Simulation summary

FeSi-type RuGe (+0.75% strain applied along the [001] axis) was studied in DFT-LDA, where its energy relative to the unstrained structure equals 0.356 meV atom⁻¹ and its σ (uniaxial, tension positive) equals 1.124 GPa.

KBe2F5 (potassium beryllium fluoride) (C2, #5) (under uniaxial strain of +1% in the [001] direction, other dimensions fixed) was studied in r2SCAN meta-GGA, where its energy relative to the unstrained structure equals -0.155 meV atom⁻¹ and its σ (uniaxial, tension positive) equals 0.289 GPa.

C2N2 (Pbca, #61) (-2% (001) biaxial strain) was studied in rev-vdW-DF2, where its energy relative to the unstrained structure equals 0.984 meV atom⁻¹ and its mean in-plane normal stress in the tension-positive convention equals -0.258 GPa.

PbSn2Se3 (Immm) (+1.5% biaxial strain in the (001) plane) was studied in DFT (PBEsol), where its energy relative to the unstrained structure equals 3.815 meV atom⁻¹ and its mean in-plane normal stress in the tension-positive convention equals 1.477 GPa.

HgZn4S2Te3 (Cm, #8) (-2.25% (001) biaxial strain) was studied in CHGNet 0.3.0+D3(BJ) (machine-learned potential), where its energy relative to the unstrained structure equals 1.821 meV atom⁻¹ and its mean in-plane normal stress in the tension-positive convention equals -0.528 GPa.

Within PET-MAD-S 1.6 (machine-learned potential), ZnAl2SnN4 (zinc aluminum tin nitride) (Pm, #6) (-1% (001) biaxial strain) is found to have an energy relative to the unstrained structure of 2.662 meV atom⁻¹ and a mean in-plane normal stress in the tension-positive convention of -3.611 GPa.

Within PET-OMAD-S (machine-learned potential), Ti (R-3m, #166) (-0.8% strain applied along the [1-100] axis) is found to have an energy relative to the unstrained structure of 0.188 meV atom⁻¹ and a σ (uniaxial, tension positive) of -0.390 GPa.

Within DFT (PBEsol), Sr4Zr3O10 (strontium zirconium oxide) (I4/mmm, #139) (-1% strain applied along the [110] axis) is found to have an energy relative to the unstrained structure of 0.936 meV atom⁻¹ and a σ (uniaxial, tension positive) of -1.900 GPa.